DFT results

[optB88-vdW] GaAlAgPd6 in Fmm2: density of electronic states g(E) within roughly 0.4 eV on either side of the Fermi level = 0.365 states/eV per atom
[r2SCAN+SOC] Ag5Pd4 in C2/m, substitutional In impurity at the Pd site (next to 8 Ag and 4 Pd), 1 of 16 replaced: density of electronic states g(E) within roughly 0.4 eV on either side of the Fermi level = 0.332 states/eV per atom
[GGA-PBEsol] AuCu5 in P-62m: density of electronic states g(E) within roughly 0.4 eV on either side of the Fermi level = 0.310 states/eV per atom
[HSEsol] InAl2Cu9 in Immm: density of electronic states g(E) within roughly 0.4 eV on either side of the Fermi level = 0.207 states/eV per atom
[HSE06 hybrid DFT] V2Nb2C3Si in P3m1, Ta substituting for V (site 3 of 4), 8.33% Ta: density of electronic states g(E) within roughly 0.4 eV on either side of the Fermi level = 0.388 states/eV per atom
[r2SCAN meta-GGA] Ga4Ba3Si2 in C2/m, neutral Si vacancy, 27-atom supercell: density of electronic states g(E) within roughly 0.4 eV on either side of the Fermi level = 0.499 states/eV per atom
[HSE06 hybrid DFT] SnAg4La in F-43m, neutral La vacancy, 24-atom supercell: density of electronic states g(E) within roughly 0.4 eV on either side of the Fermi level = 0.236 states/eV per atom
[SCAN] Ru3Ge7 in Im-3m, neutral Ge vacancy (4-fold site), 40-atom supercell: density of electronic states g(E) within roughly 0.4 eV on either side of the Fermi level = 0.457 states/eV per atom
[HSE06 hybrid DFT] ordered LaPt2Ge0.5Si1.5 in P-4m2, neutral interstitial N atom, 30-atom supercell: density of electronic states g(E) within roughly 0.4 eV on either side of the Fermi level = 0.320 states/eV per atom
[HSE06 hybrid DFT] Al5AsTe2Se2 in Immm: density of electronic states g(E) within roughly 0.4 eV on either side of the Fermi level = 0.289 states/eV per atom
[r2SCAN+rVV10] AgSO4 in P-1: density of electronic states g(E) within roughly 0.4 eV on either side of the Fermi level = 0.316 states/eV per atom
[r2SCAN+D3(BJ)] ScRh3Si7 in R-3c: density of electronic states g(E) within roughly 0.4 eV on either side of the Fermi level = 0.192 states/eV per atom
[OFR2] IrBa2O6 in P63mc, neutral Ir vacancy, 54-atom supercell: density of electronic states g(E) within roughly 0.4 eV on either side of the Fermi level = 0.549 states/eV per atom
[r2SCAN meta-GGA] GaNi14Ir in Amm2, neutral Ir on the Ni site (site 6 of 7), 48-atom supercell: density of electronic states g(E) within roughly 0.4 eV on either side of the Fermi level = 1.091 states/eV per atom, spin polarisation of the electronic states near the Fermi level = -60.79 %, total spin moment ms of the cell = 29.23 Bohr magnetons, maximum local spin moment = 0.808 Bohr magnetons
[r2SCAN+SOC] BiSnCa2O6 in R3: density of electronic states g(E) within roughly 0.4 eV on either side of the Fermi level = 0.207 states/eV per atom
[r2SCAN meta-GGA] TiNbCN in C2/m: density of electronic states g(E) within roughly 0.4 eV on either side of the Fermi level = 0.370 states/eV per atom
[WC] Fe2LaBa3O9 in P-3m1: density of electronic states g(E) within roughly 0.4 eV on either side of the Fermi level = 0.342 states/eV per atom, spin polarisation of the electronic states near the Fermi level = -25.68 %, maximum local spin moment = 2.393 Bohr magnetons
[GGA-PBEsol] Al5Cu3Ir2 in C2/m, substitutional Pd impurity at the Cu site (10-fold site), 1 of 12 replaced: density of electronic states g(E) within roughly 0.4 eV on either side of the Fermi level = 0.299 states/eV per atom
[GGA-PBEsol] AlV2C MAX phase in P63/mmc, substitutional S impurity at the C site, 1 of 8 replaced: density of electronic states g(E) within roughly 0.4 eV on either side of the Fermi level = 0.591 states/eV per atom
[r2SCAN+rVV10] Mo2NbTa4C7 in Cm, substitutional Mn impurity at the Mo site (site 1 of 2), 1 of 6 replaced: density of electronic states g(E) within roughly 0.4 eV on either side of the Fermi level = 0.360 states/eV per atom, spin polarisation of the electronic states near the Fermi level = 2.79 %, total spin moment ms of the cell = 3.768 Bohr magnetons, maximum local spin moment = 3.300 Bohr magnetons
[r2SCAN meta-GGA] BiScSe in P4/nmm, neutral Bi on the Se site, 24-atom supercell: density of electronic states g(E) within roughly 0.4 eV on either side of the Fermi level = 0.466 states/eV per atom
[r2SCAN+rVV10] Al2RuMo5 in P-4m2, neutral Al on the Mo site (site 1 of 2), 32-atom supercell: density of electronic states g(E) within roughly 0.4 eV on either side of the Fermi level = 0.504 states/eV per atom
[r2SCAN meta-GGA] AlRu4Ti3 in Pmmm: density of electronic states g(E) within roughly 0.4 eV on either side of the Fermi level = 0.383 states/eV per atom
[r2SCAN+SOC] IrGe4 in P3121, substitutional Sc impurity at the Ir site, 16.7% Sc substitution: density of electronic states g(E) within roughly 0.4 eV on either side of the Fermi level = 0.293 states/eV per atom
[HSE06 hybrid DFT] Ge7C in Pmm2, substitutional P impurity at the Ge site (site 2 of 5), 3.57% P substitution: density of electronic states g(E) within roughly 0.4 eV on either side of the Fermi level = 0.084 states/eV per atom
[TM] HfFePd6 in P4/mmm, neutral Pd-on-Hf antisite, 32-atom cell: density of electronic states g(E) within roughly 0.4 eV on either side of the Fermi level = 0.777 states/eV per atom, spin polarisation of the electronic states near the Fermi level = -18.19 %, total spin moment ms of the cell = 16.81 Bohr magnetons, maximum local spin moment = 3.349 Bohr magnetons
[DFT-LDA] Zn6ZrY in P-6m2: density of electronic states g(E) within roughly 0.4 eV on either side of the Fermi level = 0.452 states/eV per atom
[BEEF-vdW] Cu5AuPt6 in Immm, neutral Cu vacancy (site 2 of 3), 36-atom supercell: density of electronic states g(E) within roughly 0.4 eV on either side of the Fermi level = 1.033 states/eV per atom
[HISS] Ti8CO4 in P-4m2, neutral Ti vacancy (next to 4 O), 26-atom cell: density of electronic states g(E) within roughly 0.4 eV on either side of the Fermi level = 0.428 states/eV per atom
[vdW-DF2] Co2Ni3Cu2Al7 in Amm2: density of electronic states g(E) within roughly 0.4 eV on either side of the Fermi level = 0.386 states/eV per atom
[LDA (VWN)] Tl2CuAgCl6 in I4/mmm, substitutional Pb impurity at the Tl site, 1 of 8 replaced: density of electronic states g(E) within roughly 0.4 eV on either side of the Fermi level = 0.256 states/eV per atom
[GGA-PBEsol] Al3ZnNb2 in P63/mmc: density of electronic states g(E) within roughly 0.4 eV on either side of the Fermi level = 0.379 states/eV per atom, VRH shear modulus G = 106.4 GPa, Hill-averaged Young's modulus = 258.9 GPa, elastic constant C11 = 296.5 GPa, elastic constant C12 = 72.46 GPa, elastic constant C13 = 81.72 GPa